Computed values

Q: What does r²SCAN give for rhombohedral AlCu (R-3m)?
A: The density of states within about 0.2 eV of the Fermi energy is 0.294 states/eV per atom and the mean Fermi speed is 9.710 10⁵ m/s.